crystal  system  method  remark  energy barrier relative to the most stable pre-reaction complex at the bond [eV]
Si₄O₅N₂ (amorphous)  reaction Si-N + HCl → Si-Cl + H-N of one molecule with one Si-N bond, at the bond with the lowest transition state found  rev-vdW-DF2 on r²SCAN+rVV10 geometries  barely checked against measurements; a learned potential made the glass; probably about 0.2 eV too low, to judge by coupled cluster on molecules; the attacked bond doesn't fully break  0.07